Simulation summary

Formula, Space group, System, Functional, Remark, Result
Ag at the Σ7 (0001) twist GB in hcp Ru, -, "Ru substitutional site, 3.2 Å off the boundary plane, 1 solute/1.33 nm²", DFT-r2SCAN, this method missed its lab check, segregation energy from a substitutional site in bulk Ru (negative if bound) 0.11 eV
B-Nb2O5, -, Rh-on-Nb substitution (RhNb), r2SCAN with HSE06 band edges, less sure for a partly filled d or f shell; a charge may not be stable; the host's gap is unsure, transition level above valence band (0/-1) 2.00 eV; transition level below conduction band (0/-1) 2.06 eV; transition level above valence band (-1/-2) 2.15 eV; transition level below conduction band (-1/-2) 1.91 eV
ordered AlSb0.5As0.5, No. 115, "Na interstitial (Na(i)), alloy with ordered site occupancies, growth conditions best suited to forming the defect, μ_Na − μ_Na(elemental) = -0.67 eV", r2SCAN+rVV10 with HSE06 band edges, a lower state may be missing; not checked against measurements, formation energy with Fermi level at valence band top (charge +1) 0.05 eV; formation energy with Fermi level in mid gap 0.71 eV
the reaction CoCp(CO)2* → Co(CO)2* + (Cp)* on Co/Si-terminated CoSi(100) precovered with 5.1 I per nm², -, 1.56 nm² cell, optB88-vdW//rev-vdW-DF2, the same calculation in rev-vdW-DF2 missed its lab check on clean surfaces' barriers; DFT didn't follow the whole path, activation barrier from the adsorbed reactant 1.43 eV; energy of the transition state relative to the gas-phase reactant 0.82 eV
"α-cristobalite SiO2 (101) with 4.9 Q3 silanols/nm², after 2.5 HCl/nm² was added", -, "one impact of a neutral 25 eV Ar atom, incident along the normal, aimed at a point 0.1 Å from the highest Si atom, on a line that passes 1.16 Å from H 0.5 Å above the top and 0.81 Å from O 0.1 Å below the top, slab at 0 K, at the moment of the greatest force on the projectile", DFT-r2SCAN, "not checked against measurements; one trajectory, not a mean", potential energy (relative to the slab at rest and the projectile far away) 7.08 eV
"AlN with dual cation substitution by Mg (8.33%) and Hf (8.33%) in the layered-hexagonal (h-BN-type) phase, layers held planar", -, "lattice-matched in plane to wurtzite (0001), biaxially strained by 0%, one SQS supercell (Al40Mg4Hf4N48)", HSE06 on r2SCAN+rVV10 geometries, this method missed its lab check, computed band gap (counting any defect levels) 3.07 eV
clean monoclinic HfO2(001) surface, -, "F atom (bonded to N; one of 2 alike) of intact adsorbed NF3, coverage = 0.95/nm2", r2SCAN ΔSCF on r2SCAN+rVV10 geometries, "not checked against measurements; the surface is metastable, as it has a lower form; at best metastable, as a reacted form is lower", initial-state part of the F 1s shift (relative to F bonded to N in gaseous NF3) 1.57 eV
*CH3OH → *CH3 + *OH on the Al-terminated (100) facet of NiAl, -, -, rev-vdW-DF2, -, C-O distance in the transition state (breaking bond) 2.12 Å; magnitude of the transition state's imaginary frequency (rigid slab) 335 cm-1; net Bader charge on the adsorbate in the transition state -0.62 e; zero-point correction to the forward barrier -0.17 eV
the reaction Ir(acac)(CO)2* → Ir(CO)2* + acac* on Ir(111) precovered with 5.0 O per nm², -, "1.61 nm² cell, acac: acetylacetonate", harmonic transition-state theory on r2SCAN+rVV10//rev-vdW-DF2, "the same calculation in rev-vdW-DF2 missed its lab check on clean surfaces' barriers; only an estimate, as no saddle converged; may be too fast, as any rise to the separated fragments isn't counted", "log10 of the forward rate constant in s⁻¹ (200 °C) 2.3; log10 of the forward rate constant in s⁻¹ (300 °C) 4.3; log10 of the forward rate constant in s⁻¹ (400 °C) 5.6; log10 of the reaction probability per collision from the gas (300 °C, if the layer doesn't block it) 0.0"
rearranged bare β-Si3N4(0001) after hydrogen adsorption to a coverage of 18.7 nm⁻², -, lateral cell area of 1.50 nm², HSE06//r2SCAN+rVV10, "a rebuilt layer, which a real surface needn't reach", highest occupied level of the slab's upper half (relative to vacuum) -5.93 eV; lowest unoccupied level of the slab's upper half (relative to vacuum) -0.70 eV
gaseous MnO3, -, name: manganese trioxide, G0W0@ωB97X-D3(BJ)//ωB97X-D3(BJ), not checked against measurements, "binding energy of occupied level 1 (counted from the highest, with levels of like energy grouped) 12.2 eV; binding energy of occupied level 2 (counted from the highest, with levels of like energy grouped) 12.2 eV; binding energy of occupied level 3 (counted from the highest, with levels of like energy grouped) 12.5 eV; binding energy of occupied level 4 (counted from the highest, with levels of like energy grouped) 12.9 eV; binding energy of occupied level 5 (counted from the highest, with levels of like energy grouped) 13.3 eV; binding energy of occupied level 6 (counted from the highest, with levels of like energy grouped) 13.6 eV"
amorphous In-Ga oxide (In:Ga = 2:1), -, "O atom (bonded to 2 In and 1 Ga; 3.06 Å from the defect) at an O vacancy (charge 0; the missing O was bonded to 2 In and 1 Ga; nearest metals In at 1.6 Å, Ga at 1.7 Å, In at 2.6 Å, In at 3.3 Å and In at 3.6 Å)", LAK on r2SCAN geometries, such values missed their lab check; a learned potential made the glass, quadrupole coupling C_Q of ¹⁷O 4.40 MHz
gas-phase dissociative electron attachment e⁻ + BMe2(SiMe3) → BMe2 + SiMe3⁻, -, -, PBE0-D3(BJ)//ωB97X-D3(BJ), not checked against measurements, thermochemical threshold energy at 0 K 2.76 eV
a-GaZnO (Ga:Zn = 1:5), -, "O atom (neighbours Zn at 1.96 Å (which has 4 O), Zn at 1.97 Å (3 O), Zn at 2.05 Å (4 O), Zn at 2.09 Å (4 O); 2.95 Å from the defect) at an O vacancy (charge 0; the missing O was bonded to 2 Ga and 1 Zn; nearest metals Ga at 1.6 Å, Ga at 1.8 Å, Zn at 2.5 Å, Zn at 3.0 Å and Zn at 3.4 Å)", LAK ΔSCF on r2SCAN geometries, not checked against measurements; a learned potential made the glass, core-level O 1s binding-energy shift (relative to its element's mean in the defect-free film) 0.15 eV
GaAs, -, "Ga-on-As antisite defect paired with a Te-on-As substitution (GaAs–TeAs), charge -1, atom: Ga with 4 Ga at 2.35 to 2.36 Å, part of the defect", r2SCAN ΔSCF, "such values missed their lab check, which had only other elements; one k-point can split like atoms by about 0.3 eV", core-level Ga 2p binding-energy shift (relative to the perfect crystal) -1.99 eV; initial-state part of the Ga 2p shift (relative to the perfect crystal) -1.60 eV; final-state (screening) part of the Ga 2p shift (relative to the perfect crystal) -0.39 eV
clean Cu(111) surface, -, "band of the S-C stretch of CH2 bonded to C and S (one mode per cell) at the reacting site after the step EtSH → SEt* + H* (EtSH dissociates at a bond to H), lateral cell size 0.9 nm²", DFT-PBEsol, such values missed their lab check in r2SCAN+rVV10; the product may have lower forms, harmonic wavenumber 604 cm-1
AlH(EtCp) adsorbed on Al/Ru-terminated RuAl(110), -, -, rev-vdW-DF2, "this method missed its lab check; an adsorbate's ring lies on the surface, and has nearly left its metal; some starts fell apart, so it may be short-lived", "formation energy (against Al(s), CH4(g) and H2(g)) 3.99 eV"
amorphous Ga-Zn oxide (Ga:Zn = 2:1), -, "O atom (bonded to 2 Ga and 1 Zn; 2.93 Å from the defect) at interstitial H (charge +1; as a hydroxyl; nearest metals Ga at 2.3 Å, Zn at 2.6 Å, Zn at 2.6 Å, Ga at 3.1 Å and Zn at 3.1 Å)", DFT-r2SCAN, such values missed their lab check; a learned potential made the glass, quadrupole coupling C_Q of ¹⁷O 6.46 MHz; field-gradient asymmetry η 0.24
ordered Hf0.5Zr0.5O2, No. 7, "Ta-on-Hf substitution (TaHf), total magnetization (μB): 0 for q = -3, 1 for q = -4", DFT-HSE06, "such barriers missed their lab check, and real ones can be far lower", classical capture barrier from the configuration-coordinate curves (electron capture at charge -3) 0.19 eV
interstitial oxygen near the interface between amorphous HfO2 and the underlying amorphous Al2O3, -, "1.7 Å into amorphous Al2O3 from interface 1, bonded to 2 Al + 1 Hf at charge +2 and to 3 Al at charge -2, E_F at the VBM of amorphous HfO2, relative to O2 molecules", HISS, one site in one model; the defect moves or rebonds away from this site; not checked against measurements, formation energy (charge +2) -2.11 eV
reaction Si2H6* → SiH3SiH2* + H* on Ni-terminated δ-Ni2Si(100) (axes b < a < c) precovered with 2.9 CH2CHCH2 per nm², -, simulation cell of 1.05 nm² in the surface plane, RPBE//rev-vdW-DF2, "the layer rearranges into a higher form than its reference, and a lower one may exist; an adsorbate has partly split", reverse activation barrier from the separately adsorbed products 0.18 eV
"initially bare Ge(100), with buckled dimers (p(2×2)), after adsorbing 9.4 S per nm²", -, "reaction S(g) → S(surface), 1.28 nm² cell", rev-vdW-DF2//r2SCAN+rVV10, "r2SCAN+rVV10 missed its lab check on metals; a rebuilt layer, which a real surface needn't reach", mean reaction energy (from zero up to this coverage) -4.02 eV
Al, Fm-3m, "Os migration by the vacancy mechanism, on Al's site, paired with a vacancy of Al", DFT-r2SCAN, this method missed its lab check on differences between solutes, activation energy of diffusion with equilibrium vacancies 3.14 eV; activation energy of diffusion at a fixed vacancy concentration 2.40 eV
amorphous In-Ga-Zn-O (In:Ga:Zn = 2:1:3), -, "O atom (of a hydroxyl; neighbours Zn at 1.98 Å (which has 4 O), In at 2.17 Å (6 O), Zn at 2.19 Å (5 O); H at 1.013 Å; 1.01 Å from the defect) at interstitial H (charge +1; as a hydroxyl; nearest metals Zn at 2.4 Å, Zn at 2.5 Å, In at 2.5 Å, Ga at 2.7 Å and In at 2.7 Å), broadening of 1 eV, energy axis shifted so the ZnO peak matches experiment", r2SCAN with half a core hole, such values missed their lab check; a learned potential made the glass; includes a lasting rearrangement of the glass, onset of the O K-edge absorption (where the cross-section reaches 0.25 Mb) 533.31 eV; centroid of the O K-edge absorption (over 528 to 548 eV) 540.30 eV; peak energy of the O K-edge absorption (1st of 3 peaks) 535.0 eV; peak energy of the O K-edge absorption (2nd of 3 peaks) 537.6 eV; peak energy of the O K-edge absorption (3rd of 3 peaks) 542.1 eV